According to r²SCAN, the (110) surface plane of ordered Sc$_{0.5}$Al$_{0.5}$N in P4/mmm (12.9 Å thick) has an E$_{vac}$ − E$_{VBM}$ of 3.75 eV.

According to HSE06@PBE, a 2D slab of SnO in Pmn2$_{1}$ (N = 3 layers) has an E$_{vac}$ − E$_{VBM}$ of 5.58 eV. Experiment gives SnO (P4/nmm) an ionisation energy of 4.65 eV (film, p-type, measured in air, photoelectron spectroscopy in air).

According to PBEsol, the (11-20) surface of MgGeN2 in R3m (8.0 Å film) has an E$_{vac}$ − E$_{VBM}$ of 4.98 eV.

According to PBE+D3(BJ), a sheet of Hf2TiSnS8 in Pm (2 layers) (remark: doubtful) has an E$_{vac}$ − E$_{VBM}$ of 6.38 eV.